crystal  space group  functional  electron effective mass [m₀]
Mn$_4$FrO$_8$  C2/m  r2SCAN+U  2.80